When an ordered monolayer of the carboxylic acid C11H5F17O2 (R-COOH → RCOO* + H*, R = 1H,1H,2H,2H-perfluorodecyl, H* on a surface anion) on bare m-HfO2(001) surface (areal density 3.79 nm⁻², 1-molecule supercell) is calculated with rev-vdW-DF2 (remark: this kind of calculation missed its lab check; such changes were mostly too negative; includes a rearrangement of the surface), the change in work function after coating, taken as the vacuum-level step with band bending neglected is -0.04 eV. We ran optB88-vdW on rev-vdW-DF2 geometries on an ordered monolayer of the silanetriol C2H8O3Si (O-H* + R-Si(OH)3 → O-Si(OH)2R* + H2O, R = ethyl) on (101) surface of α-cristobalite SiO2 with a single-silanol density of 4.9 nm⁻² (areal density 2.45 nm⁻², 1-molecule supercell) (remark: this kind of calculation missed its lab check; such changes were mostly too negative; the silanes aren't cross-linked) and found that its change in work function after coating, taken as the vacuum-level step with band bending neglected is -0.01 eV. We ran rev-vdW-DF2 on an ordered monolayer of the carboxylic acid C13H26O2 (R-COOH → RCOO* + ½ H2, R = dodecyl) on bare Cu(111) surface (areal density 5.21 nm⁻², 2-molecule supercell) (remark: this kind of calculation missed its lab check; such changes were mostly too negative) and found that its ΔΦ is -1.05 eV. We ran rev-vdW-DF2 on an ordered monolayer of the carboxylic acid C13H26O2 (R-COOH → RCOO* + ½ H2, R = dodecyl) on bare W(110) (3.54 molecules per nm², 1 per cell) (remark: this kind of calculation missed its lab check; such changes were mostly too negative; a carboxylate has bent over, and binds through its carbon too; a packing with broken molecules is lower, so the layer may not last) and found that its ΔΦ is -1.08 eV. When an ordered monolayer of the amine C18H39N (R-NH2 → RNH2*, R = octadecyl) on clean α-Al2O3(0001) surface (areal density 2.56 nm⁻², 1-molecule supercell) is calculated with optB88-vdW on rev-vdW-DF2 geometries (remark: this kind of calculation missed its lab check; such changes were mostly too negative), the change in work function after coating, taken as the vacuum-level step with band bending neglected is -1.74 eV. We ran BEEF-vdW on rev-vdW-DF2 geometries on an ordered monolayer of the thiol C12H10S (R-SH → RS* + H*, R = biphenyl-4-yl, H* on a surface anion) on TiO2 (anatase, (101) surface, no adsorbates) (areal density 2.58 nm⁻², 1-molecule supercell) (remark: this kind of calculation missed its lab check; such changes were mostly too negative) and found that its change in work function after coating, taken as the vacuum-level step with band bending neglected is -0.36 eV. When an ordered monolayer of the amine C10H6F17N (R-NH2 → RNH2*, R = 1H,1H,2H,2H-perfluorodecyl) on bare Mo(110) surface (areal density 3.58 nm⁻², 1-molecule supercell) is calculated with BEEF-vdW on rev-vdW-DF2 geometries (remark: this kind of calculation missed its lab check; such changes were mostly too negative), the ΔΦ is -1.05 eV. When an ordered monolayer of the carboxylic acid C9H18O2 (R-COOH → RCOO* + ½ H2, R = octyl) on bare (100)-oriented TiN surface (areal density 3.2 nm⁻², 2-molecule supercell) is calculated with optB88-vdW on rev-vdW-DF2 geometries (remark: this kind of calculation missed its lab check; such changes were mostly too negative; noisy by about 0.05 eV), the ΔΦ is 0.21 eV.